Computed values

Formula	Space group	Method	Bulk modulus [GPa]
Ti26Ta3Nb3N32	R3m	DFT-r2SCAN	302
Hf2RuAu	P4/nmm	DFT-r2SCAN	173
CaLa2ZrO6	P21/c	DFT-r2SCAN	139
SrGaSbO	Pnma	r²SCAN+rVV10	46
(As4S5)(S8)3	P1	r²SCAN+D4	8
BaHg	Pm-3m	DFT-r2SCAN	27
CsHf2OTe2	P4/mmm	r²SCAN+rVV10	51
Zr8Co7Bi8	F-43m	DFT-r2SCAN	122
Hf2Ta4C5	P3112	DFT-r2SCAN	260
Ba4AgGa5Se12	P-4	r²SCAN+rVV10	40
TiTa2N4	R-3m	DFT-r2SCAN	325
CuMg8Hg6MoTe16	Cm	r²SCAN+rVV10	41